First-principles data

Crystal	System	Method	Remark	Calculated mean in-gap impurity-band position ⟨EIB⟩ − E_VBM (majority spin) [eV]	Calculated lower edge of the majority-spin in-gap impurity band relative to the VBM [eV]	Calculated top of the majority-spin in-gap impurity band relative to the VBM [eV]	Electron occupancy of the in-gap impurity band in the majority-spin channel [%]	Si character of the majority-spin in-gap impurity band [%]	in-gap IB weight on the NN atoms of Si (majority spin, ↑) [%]
Si-substituted AlSb (F-43m, Al-site dopant fraction 6.25%, dopant concentration 1.1×10²¹ cm⁻³)	ordered neutral dopants, r2SCAN+rVV10 lattice parameters of the pristine host, spin-orbit coupling neglected	LAK on r²SCAN geometries	not checked against measurements; its carriers are neither clearly free nor bound	1.54	1.09	1.68	79	18	45